[PBEsol] Na₆AsPS₈ (Pm, No. 6): energy of formation = -0.79 eV/atom
[r2SCAN] La3Ir2PtSn3 (P-62m): energy of formation = -0.96 eV/atom
[r2SCAN] MgLaPt4Al2 (R-3m): energy of formation = -1.10 eV/atom
[r²SCAN+D3(BJ)] Ag₂HgGeSe₄ (I-42m, No. 121): energy of formation = -0.22 eV/atom
[PET-OMat-S (machine-learned potential)] W₂RuPt (I4/mmm, No. 139): energy of formation = -0.16 eV/atom
[r2SCAN] CdHg₆SeTe₆ (Imm2, No. 44): energy of formation = -0.26 eV/atom
[PBEsol] Mg3Zn2In (P4/mmm): energy of formation = -0.08 eV/atom
[LDA] ordered Cs₀.₅K₀.₅ZnAs (P-3m1, No. 164) (remark: doubtful: it includes the strain energy of another functional's geometry): energy of formation = -0.44 eV/atom
[r2SCAN] HfIrCoIn (F-43m) (remark: doubtful: it includes the strain energy of another functional's geometry): energy of formation = -0.59 eV/atom
[HSE06] ordered Mg₀.₂₅Zn₀.₇₅Pd (P4/mmm, No. 123): energy of formation = -0.77 eV/atom
[vdW-DF-cx] PbFe₂HfO₆ (Amm2, No. 38) (remark: not the ground state; doubtful: it includes the strain energy of another functional's geometry): energy of formation = -1.81 eV/atom
[PET-OMAD-S (machine-learned potential)] ordered In₀.₅Al₀.₅Sb (P-4m2, No. 115): energy of formation = -0.09 eV/atom
[MACE-MPA-0 (machine-learned potential)] La₆Ru₂Zn (C2/m, No. 12): energy of formation = -0.22 eV/atom
[SevenNet-l3i5 (machine-learned potential)] BaNi₃ (R-3m, No. 166): energy of formation = -0.10 eV/atom
[r²SCAN+rVV10] TiB (Pnma) (remark: doubtful: it includes the strain energy of another functional's geometry): energy of formation = -0.91 eV/atom; vs expt.: formation enthalpy = -160.25 kJ/mol (298 K)
[r²SCAN+D3(BJ)] Ta₃O₇F (Cmmm, No. 65): energy of formation = -3.16 eV/atom
[BEEF-vdW] WMo₃ReS₁₀ (Cm, No. 8), nanosheet, 1 ML (remark: doubtful: it includes the strain energy of another functional's geometry): energy of formation = -0.71 eV/atom
[r2SCAN] ScCu₂Al₃ (P6/mmm, No. 191): energy of formation = -0.39 eV/atom
[N12] Hf₃Pd₃BiSb₂ (P-62m, No. 189): energy of formation = -0.58 eV/atom
[BEEF-vdW] ordered Ba₀.₂₅Ca₀.₇₅ZnSn (Cm, No. 8) (remark: doubtful: it includes the strain energy of another functional's geometry): energy of formation = -0.46 eV/atom
[PET-OMat-S (machine-learned potential)] ordered ScTiCu₄In₀.₅Ga₁.₅ (I4/mmm, No. 139): energy of formation = -0.12 eV/atom
[MS0] MgCuInTe₃ (Cm, No. 8) (remark: doubtful: it includes the strain energy of another functional's geometry): energy of formation = -0.49 eV/atom
[HSE06] c-indium oxide (remark: doubtful: it includes the strain energy of another functional's geometry): energy of formation = -1.63 eV/atom; vs expt.: formation enthalpy = -222.47 kcal/mol (298 K)
[r²SCAN+SOC] Cd5Se3Te2 (R3m) (remark: doubtful: it includes the strain energy of another functional's geometry): energy of formation = -0.66 eV/atom
[r2SCAN] BaZrF6 (Cmme): energy of formation = -4.19 eV/atom
[GAM] Mn2HfZr2S8 (C2/m): energy of formation = -1.00 eV/atom
[LAK] SrTaNO₂ (Pmc2₁, No. 26) (remark: doubtful: it includes the strain energy of another functional's geometry): energy of formation = -2.74 eV/atom
[mBEEF] MnIr2Al3 (P4/mmm) (remark: doubtful: it includes the strain energy of another functional's geometry): energy of formation = -0.82 eV/atom
[r2SCAN] Cd4ZnSSe4 (R3m): energy of formation = -0.77 eV/atom
[HSE06] Ti2TaNbAl12 (P4/mmm): energy of formation = -0.45 eV/atom
[PBEsol] CsKSnF₆ (P3m1, No. 156): energy of formation = -2.75 eV/atom
[TM] Hf₃Au₅ (P4/mmm, No. 123) (remark: doubtful: it includes the strain energy of another functional's geometry): energy of formation = -0.50 eV/atom